bond cleavage in Ta(NH)Br3* yielding Ta(NH)Br2* + Br* on ε-TaN(10-11) terminated by N atoms | rev-vdW-DF2 | r(Ta···Br) of the scissile bond in the transition structure: 3.09 Å | modulus of the imaginary harmonic frequency of the transition structure on a rigid slab: 39 cm⁻¹ | net Bader charge of the adsorbate at the transition state: -0.91 e | zero-point energy correction to the forward activation energy: -0.01 eV
cleavage of bromine from surface-bound TaBr2, with TaBr and Br both staying adsorbed, on Al3Ta(110) terminated by aluminum | rev-vdW-DF2 | r(Ta···Br) of the scissile bond in the transition structure: 4.18 Å | modulus of the imaginary harmonic frequency of the transition structure on a rigid slab: 19 cm⁻¹ | net Bader charge of the adsorbate at the transition state: -1.29 e | zero-point energy correction to the forward activation energy: 0.00 eV